{"formula": "the gas-phase dissociative electron attachment e⁻ + Ir(O)H → IrO + H⁻", "xc": "ωB97M-V//ωB97X-D3(BJ)", "remark": "not checked against measurements; a ground state's spin is unsure", "0 K thermochemical threshold energy [eV]": 2.21}
{"formula": "W–F bond cleavage on electron attachment to gas-phase WF giving F⁻ and neutral W", "xc": "ωB97M-V//ωB97X-D3(BJ)", "remark": "not checked against measurements; a ground state's spin is unsure", "0 K thermochemical threshold energy [eV]": 2.12}
{"formula": "ReO⁻ formation through loss of neutral NH2 in DEA to gaseous ReO(NH2)", "xc": "B2GP-PLYP-D3(BJ)//ωB97X-D3(BJ)", "remark": "not checked against measurements", "0 K thermochemical threshold energy [eV]": 2.79}
{"formula": "gas-phase electron-impact dissociative ionization e + MoBr3 → MoBr2⁺ + Br + 2e", "xc": "CCSD(T)//ωB97X-D3(BJ)", "remark": "not checked against measurements", "0 K thermochemical threshold energy [eV]": 11.71}